With r2SCAN meta-GGA, we obtain for an O atom (bonded to 3 In and 1 Zn; 3.38 Å from the defect) at an O vacancy holding one H (charge +1; as H on metal; the missing O was bonded to 1 In, 1 Ga and 1 Zn; nearest metals Zn at 1.8 Å, Ga at 2.2 Å, In at 2.2 Å, Ga at 3.2 Å and Zn at 3.7 Å) in a-InGaZnO4 at a low density of 4.75 g/cm³ (remark: not checked against measurements; a learned potential made the glass; without the cell's charged background, about 0.2 eV higher per unit of positive charge; with the core hole its sign may differ) an initial-state O 1s binding-energy shift (relative to its element's mean in the defect-free film) of 0.14 eV and an initial-state O 1s binding-energy shift (relative to the same atom without the defect) of 0.15 eV.